First-principles data

ThTlTe2Br (P21/m) by r2SCAN+SOC => volume 40.2 Å³ per atom
Au$_{5}$MgCa (I-4m2, tetragonal) by PET-OMAD-S (machine-learned potential) => shear modulus (Hill average) 29.40 GPa, Young's modulus (Hill average) 80.59 GPa, elastic constant C11 146.6 GPa, elastic constant C12 90.65 GPa, elastic constant C13 70.49 GPa, elastic constant C33 179.5 GPa